NbW in P4/nmm by DFT-PBEsol -> average volume per atom 16.4 Å³ per atom
molybdenum(IV) oxide, (111)-oriented film, roughly 8 Å in thickness, outermost O sites occupied by Se by DFT-PBEsol -> net spin moment 0.21 μB/atom
cobalt osmium fluoride CoOsF6 in R-3, no. 148, (11-20) slab, 10.4 Å thick by r2SCAN+rVV10 (remark: doubtful: the reference from which the result counts may be unsound) -> specific surface energy 0.95 J/m²
intermetallic Ta2Nb2Mn in I4/mmm, no. 139, Sc_Ta, 1 of 10 replaced by DFT-r2SCAN -> average DOS within approximately ±0.4 eV of the Fermi level 0.935 states/eV per atom
Rb2ZnAsH in P21/m, no. 11 by PET-OMat-S (machine-learned potential) -> arithmetic mean of the Voigt and Reuss shear moduli 9.84 GPa, VRH-averaged elastic modulus E 24.80 GPa, ν_VRH 0.261, polycrystalline longitudinal elastic wave velocity vl 2.947 km s⁻¹, aggregate shear-wave velocity VS 1.677 km s⁻¹, Debye temperature from elastic constants 179.3 K
Y4CS3 in I4/mmm, no. 139 by DFT-PBEsol -> C33 238.2 GPa, C44 49.65 GPa, ν_VRH 0.228, polycrystalline longitudinal elastic wave velocity vl 6.342 km s⁻¹, aggregate shear-wave velocity VS 3.765 km s⁻¹, Debye temperature from elastic constants 461.6 K
CuCN2 in Cmcm, sheet, 1 layer by r2SCAN+D3(BJ) -> average DOS within approximately ±0.4 eV of the Fermi level 0.314 states/eV per atom
ZnN2H4Te in P21, no. 4, V_H[0] (site 4 of 4), 32-atom simulation cell by DFT-r2SCAN -> net spin magnetic moment per cell 1 μ_B
rubidium thallium indium chloride RbTlIn2Cl4 in P2/m, no. 10 by RS-DDH -> computed largest energy gap near the Fermi level 3.765 eV, computed E_gap (HOMO-LUMO) 3.765 eV
indium gallium aluminum arsenide In4Ga3AlAs8 in Pm, no. 6, Ga_As[0] (site 2 of 8), 32-atom supercell, elemental reference states by r2SCAN+SOC (remark: doubtful: it includes the strain energy of another functional's geometry) -> E_form 2.10 eV
magnesium yttrium bismuth oxide Mg2YBiO6 in R3, no. 146, V_Y[0], 40-atom simulation cell by DFT-HSE06 -> computed E_gap (HOMO-LUMO) 2.111 eV, net spin magnetic moment per cell 3 μ_B, largest single-site spin moment (m_max) 0.771 μ_B
US2O9 in P-1, no. 2, N_O (site 2 of 9), 2.78% N doping by N12-SX -> computed E_gap (HOMO-LUMO) 3.030 eV, net spin magnetic moment per cell 1 μ_B, largest single-site spin moment (m_max) 0.533 μ_B
tin germanide SnGe5 in Cmc21, no. 36, (100) slab, 12.3 Å thick hydrogen-passivated film by DFT-r2SCAN -> surface formation energy with respect to the bulk and H2 molecules 0.340 J/m²
intermetallic FePt2, (10-10)-oriented film, roughly 13 Å in thickness, outermost Fe sites occupied by Ru by SOGGA -> average DOS within approximately ±0.2 eV of the Fermi level 1.053 states/eV per atom, spin polarisation of the electronic states near the Fermi level -2.79 %, largest single-site spin moment (m_max) 3.041 μ_B
C15 NbCr2, Cd_Nb, 1 of 8 replaced by TM -> substitution energy E_sub 1.20 eV
intermetallic Ni2AuIn2 in P4/mbm, no. 127, (100) slab, 3.4 Å thick by r2SCAN+rVV10 -> specific surface energy 1.59 J/m²
intermetallic Ag3Cu4 in R3, no. 146, Li_Cu (site 1 of 2), 12.5% Li doping by HSE12s (remark: doubtful: the k-mesh, or the interpolation on it, may be too coarse) -> average DOS within approximately ±0.4 eV of the Fermi level 0.246 states/eV per atom
iron arsenide FeAs4 in C2/m, no. 12, (001) slab, 4.6 Å thick by DFT-PBEsol -> net spin moment 0.19 μB/atom
intermetallic MgLaPd2Ga in I-4m2, no. 119, Ga_La[0], 25-atom simulation cell by optB88-vdW -> average DOS within approximately ±0.4 eV of the Fermi level 0.521 states/eV per atom
chromium tetraboride in Immm, no. 71 by DFT (LDA) -> average DOS within approximately ±0.4 eV of the Fermi level 0.140 states/eV per atom
Ti2Pt9Ge in P4/mmm, neutral O interstitial, 24-atom cell, from the pure elements by MACE-MPA-0 (machine-learned potential) -> E_form 3.66 eV
intermetallic SrPd2InSn in P4/nmm, no. 129, (100) slab, 7.0 Å thick by DFT-PBEsol -> work function Φ 3.73 eV
In2PAs in Cm, no. 8, V_P[0] (site 2 of 4), 32-atom supercell, elemental reference states by N12 (remark: doubtful: it includes the strain energy of another functional's geometry) -> E_form 2.58 eV
Pb2SnS3 in Immm, (100) surface, 4.1 Å film by PET-OMAD-S (machine-learned potential) -> specific surface energy 0.24 J/m²
WC-type niobium(III) nitride, Pd_Nb, 1 of 18 replaced by DFT-r2SCAN -> substitution energy E_sub 4.19 eV
Sb4As2Te3Se in Cm, no. 8 by vdW-DF2 (remark: doubtful: it includes the strain energy of another functional's geometry) -> formation energy referenced to the C2/m phases of Sb2AsTe2 and Sb2AsSe2 6.765 meV/atom
beta-sodium metagallate, (010) slab, 3.6 Å thick by DFT-PBEsol -> ionization potential (IP) 5.41 eV
Rb2NaAsF6 in Fm-3m, no. 225, V_As[0], 40-atom simulation cell by sX-LDA -> computed largest energy gap near the Fermi level 2.435 eV, computed E_gap (HOMO-LUMO) 1.881 eV, net spin magnetic moment per cell 1 μ_B, largest single-site spin moment (m_max) 0.273 μ_B
calcium scandium hafnium nitride CaScHf2N4 in Imma, no. 74, (110) slab, 11.4 Å thick by DFT-r2SCAN -> specific surface energy 1.29 J/m²
InGa2Al3P6 in P-4m2, neutral P-on-Al antisite (site 2 of 2), 24-atom cell, from the pure elements by PET-OMat-S (machine-learned potential) -> E_form 2.91 eV
calcium zinc germanide Ca5Zn4Ge in P4/mmm, no. 123, (110) slab, 5.1 Å thick by DFT-HSE06 -> average DOS within approximately ±0.2 eV of the Fermi level 0.447 states/eV per atom
intermetallic Ti2NiAl3, (10-10)-oriented film, thickness: approx. 9 Å, indexing: ordered cell, substitution: Pt for outermost Al by DFT-PBEsol (remark: doubtful) -> net spin moment 0.07 μB/atom